Calculated properties

Sn5S2Se2Te (R3m), -0.8% biaxial strain in the (10-10) plane / HSE06 (remark: doubtful: the cells may differ in a second way, such as a distortion that only some of them made, so their differences needn't come from the stated change) / calculated direct gap Eg,dir 0.174 eV / E_strained − E_unstrained 0.558 meV/atom / average in-plane stress (σxx + σyy)/2 (tensile > 0) 0.215 GPa
ZrGe2SSe5 (Cm) / HSE06+D3 / calculated direct gap Eg,dir 1.008 eV
BeAg2SnS4 (I-42m) / r2SCAN / calculated direct gap Eg,dir 0.795 eV
GaInAl2N4 (C2/m), +1.5% uniaxial strain along [001] / r2SCAN / calculated direct gap Eg,dir 2.856 eV
CdHfF6 (R-3) / PBEsol / calculated direct gap Eg,dir 6.085 eV
Cu3AgGa2Al2Te8 (C2), -0.8% biaxial strain in the (001) plane / TASK / calculated direct gap Eg,dir 0.768 eV
CdHg2ZnS4 (P3m1) / HSE03 / calculated direct gap Eg,dir 0.944 eV / direction-averaged hole mass mh (harmonic mean) 0.294 m0
BaBi2HfO6 (R3), +0.75% shear strain between [0001] and [1-100] / HSE06 / calculated direct gap Eg,dir 4.181 eV / E_strained − E_unstrained 0.057 meV/atom / shear stress 0.049 GPa
InGa3Al4N8 (R3m) / HSE06 / calculated direct gap Eg,dir 2.510 eV
LiCN (Pnma) / DD-r2SCANH / calculated direct gap Eg,dir 10.44 eV
Hg2Mg3SSe4 (R3m), +2.4% uniaxial strain along [0001] / HSE06 / calculated direct gap Eg,dir 1.009 eV / E_strained − E_unstrained 2.955 meV/atom / uniaxial stress σ (positive in tension) 1.594 GPa
YAlCO (R-3m), -2.4% uniaxial strain along [11-20] / r2SCAN / calculated direct gap Eg,dir 1.351 eV
C9H6FeO8 (P-1), at 1.5 GPa / LDA / calculated direct gap Eg,dir 2.237 eV
Sr3Mg2Li2As4 (P-3m1) / PBEsol / calculated direct gap Eg,dir 1.295 eV
CsTl2NbS4 (I-42m) / PBEsol / calculated direct gap Eg,dir 2.323 eV
CaSn2Se3 (Immm) / M06-HF / calculated direct gap Eg,dir 4.827 eV
LaLuAl2O6 (Imm2) / PBE0@PBE / calculated direct gap Eg,dir 7.108 eV
C12H8AuN5O3 (C2), +1.5% biaxial strain in the (001) plane / HSE06+D3(BJ) / calculated direct gap Eg,dir 2.402 eV / direction-averaged hole mass mh (harmonic mean) 1.451 m0
Y3Sc2In2N7 (I4/mmm) / PBEsol / calculated direct gap Eg,dir 0.235 eV
MgZn5S6 (C222), -2% uniaxial strain along [001] / M05 / calculated direct gap Eg,dir 4.425 eV / median photon energy of the optical transitions 8.624 eV
In3Al3P2As4 (P3m1) / evGW0@r2SCAN / calculated direct gap Eg,dir 1.478 eV / median photon energy of the optical transitions 4.947 eV
Xe (P63/mmc), -1.2% biaxial strain in the (0001) plane / HISS / calculated direct gap Eg,dir 7.848 eV [observed: unstrained Xe (solid, Fm-3m): band gap 9.33 eV]
ScInS2 (P63/mmc) / HSE06 / calculated direct gap Eg,dir 2.204 eV / direction-averaged hole mass mh (harmonic mean) 0.291 m0
LiVRhTl (F-43m), on the lattice of LiTaRhTl / PBEsol / calculated direct gap Eg,dir 0.588 eV
LiInGeS4 (I-4) / HSE06 / calculated direct gap Eg,dir 3.758 eV
Cs2ThBr6 (Fm-3m), on the lattice of Cs2ThI6 / DD-RSH-CAM / calculated direct gap Eg,dir 7.493 eV
C6H6Se6 (P21/c), on the lattice of C6H6S6 / HSE06+D3(BJ) / calculated direct gap Eg,dir 2.565 eV / direction-averaged hole mass mh (harmonic mean) 1.357 m0
C6H18Cl4P2Si (P21/c) / RS-DDH / calculated direct gap Eg,dir 7.179 eV
WMoAs2Br2 (P3m1), -2% biaxial strain in the (0001) plane / HSE06+D3(BJ) / calculated direct gap Eg,dir 1.560 eV
C6H2Cl4 (P21/c) / DD-RSH-CAM / calculated direct gap Eg,dir 6.272 eV
HfZr2GeO8 (Cmmm) / HSE06 / calculated direct gap Eg,dir 4.000 eV
RbMgCuTe2 (I-4m2) / DD-RSH-CAM / calculated direct gap Eg,dir 3.118 eV